Computed values

compound, symmetry, method, ΔH_f [eV atom⁻¹]
scandium indium telluride (ScInTe3), Cmc2_1, DFT-r2SCAN, -0.93